Calculated properties

At the r2SCAN level, WIn₂O₄ (P3̄m1, no. 164) shows a V/N of 19.3 Å3/atom.
According to PBE, Cr₂CuO₇ (C2/c, no. 15) has a calculated direct band gap of 0.77 eV.
According to r²SCAN+rVV10, CsRbSe (P4/nmm) has a net magnetization of 0.00 μB per atom.
According to PBE, CuLuSrS₃ (Cmcm, no. 63) has a ΔH_f of -1.67 eV per atom.
At the DD-r²SCANH with spin-orbit coupling level, RbBBrF₃ (Pmn2₁, no. 31) shows a DD-r²SCANH direct–fundamental gap difference E_g,dir − E_g of 0.00 eV.
At the r2SCAN level, Cs13Bi3F4 (Im-3m) shows a bulk modulus B of 12 GPa.
According to r2SCAN, ZnLu₂SrO₅ (Cmcm, no. 63) has a net magnetization of 0.00 μB per atom.
At the PBEsol+DMFT at 600 K level, NbMnBr₆ (C2, no. 5) (double counting: following, kelvin: 600) shows a share of the density of states projected onto magnetic ions at the poorer edge of that gap of 0.0 %.
At the r2SCAN level, ordered Sn₂.₅Ge₀.₅As₂ (P3m1, no. 156) shows a ρ of 5.35 g/cc, a ΔE vs. competing phases of 39 meV per atom, an E_coh per atom of 3.19 eV per atom and a D(E_F) of 0.013 per eV per atom.
At the PBEsol+DMFT at 600 K, paramagnetic level, CaYRu2O6 (Imm2) (double counting: following, kelvin: 600) shows a PM-state E_gap (DMFT) of 0.0 eV, an effective mass enhancement from dynamical mean-field theory of 2.1, a Sommerfeld constant per formula unit calculated within DMFT of 67.2 mJ/(mol K²), a largest screened local moment along one axis from paramagnetic DMFT of 0.9 μB and a maximum DMFT instantaneous local moment √⟨m_z²⟩ of 1.63 μB.
At the r²SCAN+U fit to orders level, VOF (P2₁/c, no. 14) shows a magnon bandwidth W from a fit to the energies of magnetic configurations of 160 meV, a Curie–Weiss temperature Θ_CW from exchange parameters fitted to magnetic orderings of 317 K and a spin-wave stiffness D from energy mapping of 71 meV Å². In experiments on VOF (rutile, P42/mnm), the Curie-Weiss temperature is -10 K.
According to r2SCAN, SrLa3Al8 (R3m) has a ΔH_f of -0.47 eV per atom.
At the r2SCAN level, VScH₄ (P6₃/mmc, no. 194) shows a calculated energy band gap of 0.00 eV.
At the r²SCAN+U level, MoI₃ (P6₃/mcm, no. 193) shows a V/N of 41.1 Å3/atom.
At the r²SCAN+rVV10 level, CoZnO₂ (P3m1, no. 156) shows a V/N of 11.6 Å3/atom.
According to PBE, VTiCl₆ (Fdd2, no. 43) has a ΔH_f of -1.49 eV per atom.